Simulation summary

step CH3CH(CH3)OH* → CH3CH(CH2)OH* + H* on hfac-precovered Rh(111) (1.3 hfac/nm²), 1.57 nm² cell, hfac: hexafluoroacetylacetonate by RPBE//rev-vdW-DF2 (remark: any barrier to entering the layer is left out) → TS energy vs. gas-phase reactant 0.62 eV
dissociation of adsorbed SiHCl3 into SiHCl2* and Cl* on Si-terminated TaSi2(10-12) bearing 7.9 CH3 per nm², periodic surface cell of 1.53 square nanometres by optB88-vdW//rev-vdW-DF2 (remark: the same calculation in rev-vdW-DF2 missed its lab check on clean surfaces' barriers; the layer has a lower arrangement that the search missed; the barrier may be too high, as the path starts above the reactants' lowest state; the surface itself rearranges; the layer rearranges into a higher form than its reference, and a lower one may exist; the barrier may be too low, as DFT didn't follow the whole path) → TS energy vs. gas-phase reactant 1.32 eV
reaction Mo((CH3)3CN)2Cl2* → Mo((CH3)3CN)2Cl* + Cl* on Mo(110) precovered with 6.8 Cl per nm², periodic surface cell of 1.75 square nanometres by rev-vdW-DF2 (remark: this method missed its lab check on clean surfaces' barriers; an earlier saddle may be higher) → TS energy vs. gas-phase reactant -1.67 eV
dissociation of adsorbed (CH3)3CNH2 into adsorbed CH3C(CH2)(CH3)NH2 and H on Ru(0001) with 1.9 preadsorbed Cp ligands per nm², periodic surface cell of 1.59 square nanometres by RPBE//rev-vdW-DF2 (remark: any barrier to entering the layer is left out) → TS energy vs. gas-phase reactant 1.17 eV
dissociation of adsorbed SiH3CH3 into adsorbed CH3 and SiH3 on the Si-terminated (112) surface of tetragonal MoSi2 carrying 16.9 F atoms per nm², periodic surface cell of 1.24 square nanometres by RPBE//rev-vdW-DF2 (remark: the layer has a lower arrangement that the search missed; the surface itself rearranges; the layer rearranges into a higher form than its reference, and a lower one may exist; may include a further rebuilding of the surface) → TS energy vs. gas-phase reactant 4.55 eV
step HCOOH* → COOH* + H* on hfac-precovered Ir(211) (1.6 hfac/nm²), 1.82 nm² cell, hfac: hexafluoroacetylacetonate by RPBE//rev-vdW-DF2 (remark: the barrier may be too high, as the path starts above the reactants' lowest state; the path may rise further; any barrier to entering the layer is left out; only an estimate, as no saddle converged) → TS energy vs. gas-phase reactant 0.02 eV
reaction Ti(N(CH3)2)3(Cp)* → Ti(N(CH3)2)2(Cp)* + N(CH3)2* on Si-terminated C54-TiSi2(111) precovered with 7.7 CH3 per nm², periodic surface cell of 1.82 square nanometres by rev-vdW-DF2 (remark: this method missed its lab check on clean surfaces' barriers; the barrier may be too high, as the path starts above the reactants' lowest state; the surface itself rearranges; the layer rearranges into a higher form than its reference, and a lower one may exist) → TS energy vs. gas-phase reactant 1.54 eV
AlH(CH3)2* decomposition to Al(CH3)2* + H* over Al/Sc-terminated Al3Sc(111) with 10.3 atoms/nm² of predeposited scandium, periodic surface cell of 1.16 square nanometres by optB88-vdW//rev-vdW-DF2 (remark: the same calculation in rev-vdW-DF2 missed its lab check on clean surfaces' barriers) → TS energy vs. gas-phase reactant -2.53 eV
the reaction Al(N(CH3)2)2(EtCp)* → Al(N(CH3)2)2* + (EtCp)* on Al/Ru-terminated RuAl(110) by RPBE//rev-vdW-DF2 → TS energy vs. gas-phase reactant -0.40 eV
dissociation of adsorbed Ta(CH3)3Cl2 into adsorbed Ta(CH3)3Cl and Cl on the H-covered, Al-terminated Al3Ta(110) surface (17.2 H nm⁻²), periodic surface cell of 1.4 square nanometres by rev-vdW-DF2 (remark: this method missed its lab check on clean surfaces' barriers; the barrier may be too high, as the path starts above the reactants' lowest state; the surface itself rearranges; the layer rearranges into a higher form than its reference, and a lower one may exist; the search may have missed a lower arrangement of the layer; may include a further rebuilding of the surface; any barrier to entering the layer is left out) → TS energy vs. gas-phase reactant 0.11 eV
dissociation of adsorbed SiCl4 into SiCl3* and Cl* on Si-terminated CoSi2(111) bearing 1.8 PF3 per nm², periodic surface cell of 1.12 square nanometres by RPBE//rev-vdW-DF2 → TS energy vs. gas-phase reactant 1.87 eV, ΔETS relative to the clean surface (gas-phase reference for both) 0.24 eV
the reaction TiCpCl3* → TiCpCl2* + Cl* on Al-terminated γ-TiAl(110) precovered with 6.6 H per nm², 1.37 nm² cell by RPBE//rev-vdW-DF2 (remark: counts from the reactant's rearranged layer; the top may be too high, as its layer is in a higher form than the reactant's) → TS energy vs. gas-phase reactant -0.52 eV